Q: What does r²SCAN+U+rVV10 give for Ag3Mn2Cl8 [C2/m]?
A: The volume is 22.7 Å³ per atom.